Ni2Rh3 in I4/mmm, No. 139, neutral point defect Ni(Rh) (next to 8 Ni and 4 Rh), cell size N_atoms = 25 / DFT (PBEsol) / spin polarization near EF: -3.81 % / total spin magnetic moment of the cell: 2.534 Bohr magnetons / largest local spin magnetic moment μ_spin: 0.377 Bohr magnetons
AgCu6 in R-3, No. 148, (11-20) surface plane, thickness t = 3.4 Å / r2SCAN meta-GGA / work function: 4.6 eV
Ag2GaAl4 in R-3m, Pb substituting for Ag, 1 in 8 / r2SCAN meta-GGA / substitutional energy: 1.5 eV
BaRu4Sb12 in Im-3, Os substituting for Ru, 1 in 8 / r2SCAN meta-GGA / unit-cell parameter a: 9.382 Å / ⟨d⟩ from the doped site to its 6 NNs: 2.650 Å / volume change per atom: 0.116 %